DFT results

* Co₃Cu₇ [#12]: PET-OMat-S (machine-learned potential) Hill-averaged shear modulus GH 54.64 GPa, Hill Young's modulus EH 146.4 GPa, ν_VRH 0.339, longitudinal wave velocity of the polycrystalline aggregate 5.022 km s⁻¹, transverse sound velocity vt of the polycrystalline aggregate 2.477 km s⁻¹, θD from elastic constants 365.8 K
* C8H9NS [P-1]: rVV10 volume 10.0 Å^3/atom